DFT-LDA predicts that Ag8In3Sn (R3m) (remark: doubtful: it includes the strain energy of another functional's geometry) has an enthalpy of formation of 0.05 eV per atom. GGA-PBEsol predicts that Sr2ReRhO6 (R-3) has a mean density of states in a window of roughly ±0.2 eV centred on EF of 0.560 states/eV per atom, a spin polarisation near the Fermi level of 24.10 % and a largest atomic spin magnetic moment of 0.260 μ_B. SevenNet-l3i5 (machine-learned potential) gives In4SiC4 (P63mc) a stiffness matrix element C44 of 48.74 GPa, a Poisson's ratio (Hill) of 0.303, a longitudinal wave velocity of the polycrystalline aggregate of 5.484 km/s, an aggregate shear-wave velocity VS of 2.918 km/s and a θD from the mean sound velocity of 388.3 K. GGA-PBEsol gives K2SrZn2S4 (C2/m) a ⟨dNN⟩ (K site, 14-fold coordination) of 3.578 Å. r²SCAN gives Zn2Si (Fm-3m) an enthalpy of formation of 0.11 eV per atom. BEEF-vdW gives Zr2Fe3Ni (R-3m) (remark: not the ground state; doubtful) a volume per atom of 14.4 Å³ per atom. r²SCAN predicts that ZrPt4Au4 (I4/mmm) has a volume per atom of 16.7 Å³ per atom. DFT-LDA gives TiVB2 (P21/c) a mean density of states in a window of roughly ±0.4 eV centred on EF of 0.441 states/eV per atom. HSE gives RhSeBr (P3m1) a calculated lowest direct bandgap of 2.150 eV. rSCAN predicts that Rb2MnCl4 (I4/mmm) has a net magnetic moment μ of 0.71 Bohr magnetons per atom. SevenNet-l3i5 (machine-learned potential) gives NaSnCl3 (Pm) a volume per atom of 34.1 Å³ per atom. PBEsol+SOC gives Ti2MnIr2CoAl2 (P-4m2) a net magnetic moment μ of 0.00 Bohr magnetons per atom.